CdGe₂MgO₆ (space group Pmn2₁) was studied in PET-OMAD-S (machine-learned potential), where its bulk modulus equals 199 GPa.
Within PET-OMAD-S (machine-learned potential), HfSi₈Ta₃ (space group Amm2) is found to have a bulk modulus of 157 GPa.